Calculated properties

Calculations on a Cu8 Fe1(100) slab in I4/mmm (thickness t = 7.6 Å) with optB88-vdW (remark: not the ground state) yield an electronic density of states near the Fermi level (within about 0.2 eV) of 0.733 states/eV per atom and a largest on-site spin moment of 2.701 Bohr magnetons.
Calculations on an Au1 Ca2 Sr1(110) slab in P4mm (thickness t = 8.0 Å) with HSE12s+SOC yield an electronic density of states near the Fermi level (within about 0.2 eV) of 0.742 states/eV per atom.
Calculations on a hexagonal tantalum diboride(10-11) slab (thickness t = 12.4 Å) with hybrid DFT (HSE06) yield an electronic density of states near the Fermi level (within about 0.2 eV) of 0.181 states/eV per atom.
With DFT (r2SCAN), we obtain for a Cu2 Pd5 Ti1(100) slab in I4/mmm (thickness t = 3.9 Å) (remark: doubtful) an electronic density of states near the Fermi level (within about 0.2 eV) of 0.280 states/eV per atom.
With hybrid DFT (HSE06), we obtain for the (101) surface of ScHf4Rh5 in P4/mmm (9.5 Å film) an electronic density of states near the Fermi level (within about 0.2 eV) of 0.488 states/eV per atom.
Calculations on a Ge4 Ti3 Zr2(100) slab in P21/c (thickness t = 13.0 Å) with DFT (LDA) yield an electronic density of states near the Fermi level (within about 0.2 eV) of 0.774 states/eV per atom.
With DFT (LDA), we obtain for an Ag1 Ni1 Pt4(110) slab in P4/mmm (thickness t = 3.9 Å) an electronic density of states near the Fermi level (within about 0.2 eV) of 1.607 states/eV per atom, a DOS spin polarization near E_F of -17.17 % and a largest on-site spin moment of 0.644 Bohr magnetons.
With hybrid DFT (HSE06), we obtain for a Hf1 Sc4 Y1(110) slab in Amm2 (thickness t = 8.3 Å) an electronic density of states near the Fermi level (within about 0.2 eV) of 1.136 states/eV per atom.